DFT results

4H-SiC, Cl at the C position adjacent to Ga at the Si position, 4H polytype, charge -1, C1 but nearly Cs symmetry, atom: the defect's Cl, with 3 Si and 1 Ga as neighbours by HSE06 at r²SCAN's lattice → single-atom (Einstein) wavenumber (stiffest axis, with all other atoms held) 324 cm-1
rutile SnO2, N at the O position adjacent to N at the O position, charge -1, Cs but nearly C2h symmetry, atom: the defect's N with the longer distance to its nearest Sn, with 3 Sn as neighbours by DFT-r2SCAN → single-atom (Einstein) wavenumber (stiffest axis, with all other atoms held) 744 cm-1, single-atom (Einstein) wavenumber (middle axis, with all other atoms held) 588 cm-1, single-atom (Einstein) wavenumber (softest axis, with all other atoms held) 296 cm-1